Formula & Symmetry & System & Functional & Remark & Result \\
\hline
BaCuSeF & P4/nmm & (100) surface, 6.2 Å film & LDA & doubtful: it includes the strain energy of another functional's geometry & surface energy per unit area 0.73 J/m2 \\
(110) orthorhombic intermetallic Sc$_2$Ag$_2$Al surface & Cmmm & 4.2-Å-thick slab & PET-OMAD-S (machine-learned potential) & - & surface energy per unit area 1.42 J/m2 \\
ScV2Ga4 & I4/mmm & neutral V-on-Sc antisite, 28-atom cell & PBEsol+DMFT & - & largest long-lived d-shell local moment in the paramagnetic state 1.473 Bohr magnetons; instantaneous d-shell moment (maximum over sites) 2.456 Bohr magnetons \\
(100) monoclinic intermetallic Fe$_5$Ga surface & C2/m & 10.3-Å-thick slab & PBEsol & - & work function Φ 4.22 eV \\
trigonal titanium silver sulfide Ti$_3$AgS$_6$ & P$\bar{3}$1c & point defect P$_{\mathrm{S}}$, 1 of 24 replaced & PET-OMat-S (machine-learned potential) & - & energy of substitution 1.42 eV \\
rhombohedral Te$_4$O$_9$ & R$\bar{3}$ & point defect As$_{\mathrm{Te}}$ (6-fold site), 1 of 8 replaced & SevenNet-l3i5 (machine-learned potential) & doubtful: it includes the strain energy of another functional's geometry & energy of substitution 0.09 eV \\
monoclinic scandium indium zinc selenide ScInZnSe$_3$ & P2$_1$/m & - & sX-LDA & - & calculated lowest direct bandgap 1.850 eV \\
GdPdCd & P-62m & - & BEEF-vdW & - & largest atomic spin magnetic moment 6.803 Bohr magnetons \\